- nitrogen-on-oxygen substitutional defect in InGaZnO$_{4}$ (amorphous, 270 K/ps cooling): HISS (remark: a learned potential made the glass; not checked against measurements, and a related check on crystals missed; a single hole may be bound too weakly) standard deviation over sites of the effective correlation energy U 0.58 eV